Computed values

TaRuAs (space group No. 216); MS-B86bl; ΔHf -0.44 eV atom⁻¹